{"formula": "CdHgTeS", "sg": "Cc", "xc": "PET-OMat-S (machine-learned potential)", "CdHgS2–CdHgTe2 mixing energy (I-42d endmembers as reference) [meV per atom]": 14.58}